DFT results

When interstitial hydrogen in amorphous indium zinc oxide (In:Zn = 1:1) (S7 (162-atom structural model)) is calculated with r²SCAN (remark: a learned potential made the glass; not checked against measurements), the mean energy over all O sites, relative to the most stable form found (charge +1) is 0.74 eV and the standard deviation of the energy over all O sites (charge +1) is 0.31 eV. When H_i in a-InGaZnO4 (S4 (168-atom structural model)) is calculated with r²SCAN (remark: a learned potential made the glass; not checked against measurements), the mean energy over all O sites, relative to the most stable form found (charge +1) is 0.97 eV and the standard deviation of the energy over all O sites (charge +1) is 0.36 eV.